Calculations on rhombohedral LaSbSc2O6 (space group R32, no. 155) (under 4 GPa pressure) with DFT (PBEsol) yield a conduction-band effective mass of 0.43 m_e.